When interstitial O2 in a-InGaZnO4 (charge -1, as a superoxide ion, with O bonded to In at 2.39 Å, and O bonded to In at 2.26 Å, In at 2.44 Å) is calculated with r²SCAN (remark: a learned potential made the glass), the bond length d(O-O) is 1.329 angstrom, the highest local vibrational mode frequency of the defect (harmonic, frozen host) is 1155 1/cm and the Bader charge averaged over those O atoms is -0.40 e.